Computed values

At the rev-vdW-DF2 level, WSn2S3Se3 (P3m1) shows a lattice constant a of 3.627 Å, a lattice constant c of 18.06 Å, a density of 6.088 g/cm³ and a mean distance to the nearest neighbour of 2.590 Å.